Simulation summary

crystal, symmetry, case, method, result
cubic perovskite MgRbF₃, -, -, PET-MAD-S 1.6+D3(BJ) (machine-learned potential), vL (polycrystal) 5.909 km/s; transverse elastic wave velocity in the polycrystal 3.530 km/s; ΘD (elastic) 492.7 K
Sb₄Te₅Se, P1, "neutral missing antimony atom (V_{Sb}) (site 3 of 4), supercell of 30 atoms", PBE+D3(BJ), average outward breathing displacement of the defect's nearest neighbours -0.035 Å; maximum change in position of a host atom 0.187 Å